ZnBi2Te4, two-dimensional (2D) nanosheet
functional: revPBE
electron affinity χ: 4.35 eV

GeTe, two-dimensional (2D) nanosheet
functional: HSE06
electron affinity χ: 3.25 eV